First-principles data

| Crystal | Symmetry | System | Method | Resistivity times mean free path, ρλ (along c) [10⁻¹⁶ Ω m²] |
|---|---|---|---|---|
| MgSc2CAs | #123 | on the lattice of MgSc2CSb | PBEsol | 17.90 |